formula, symmetry, case, theory, remark, result, experimental value
rhombohedral Ba₂ScBiO₆, R3̄, "neutral vacancy on the Ba sublattice (V_Ba), supercell of 30 atoms", optPBE-vdW, "doubtful: the moment doesn't fit the electron count, so bands are partly filled on this k-mesh", net spin moment of the cell 1.399 μB; largest spin moment on one atom 0.201 μB, -
BiSeI, P21/m, "Sn substituting for Bi, 12.5% Sn", r2SCAN+D3(BJ), -, lattice constant a 6.794 Å; lattice constant b 4.205 Å; lattice constant c 7.492 Å; mean distance from the doped site to its 3 nearest neighbours 2.767 Å; change in volume per atom -1.178 %, -
zinc-blende BeSe, F4̄3m, "Ru dopant on a Be site (Ru_Be), substitution level 1/27", HSE06 hybrid DFT, -, calculated widest gap near the Fermi level 0.469 eV; calculated gap between filled and empty levels 0.401 eV; net spin moment of the cell 2 μB; largest spin moment on one atom 1.393 μB, undoped BeSe (F-43m): band gap = 4.2 eV
tetragonal Sc₂VNi₉, P4/mmm, -, DFT-LDA, -, density of states within about 0.4 eV of the Fermi level 0.726 states/eV per atom, -
VMo2S4, P-1, "Ti substituting for V, 1 in 4", GGA-PBEsol, -, lattice constant a 3.149 Å; lattice constant b 5.957 Å; lattice constant c 6.531 Å; mean distance from the doped site to its 6 nearest neighbours 2.425 Å; change in volume per atom 1.197 %, -
K2PdS2, Pbam, "(100) surface, 10.2 Å film", HISS, -, ionization potential 4.70 eV, -
(112̄0)-oriented rhombohedral La₂PAs surface, R3̄m, 6.4 Å thick layer, PET-OMat-S (machine-learned potential), -, surface energy 1.17 J/m², -
(110)-oriented cubic TiVFeCo surface, F4̄3m, 4.1 Å thick layer, r2SCAN meta-GGA, doubtful, work function 4.19 eV, -
SrCO3, Ama2, -, GGA-PBEsol, -, energy of formation -2.31 eV per atom, SrCO3 (Pnma): formation enthalpy = -2.5291 eV/atom (298 K)
monoclinic Ag₄Zn, C2/m, "Cu dopant on a Zn site (Cu_Zn), substitution level 1/7", GGA-PBEsol, -, density of states within about 0.4 eV of the Fermi level 0.264 states/eV per atom, -
LuTlPo2, R-3m, -, PET-MAD-S 1.6 (machine-learned potential), -, volume 36.6 Å³ per atom, -
hexagonal Mg₄Pt₂InAl, P6̄m2, "Cd dopant on an In site (Cd_In), substitution level 1/4", TM, doubtful: it includes the strain energy of another functional's geometry, substitution energy 0.64 eV, -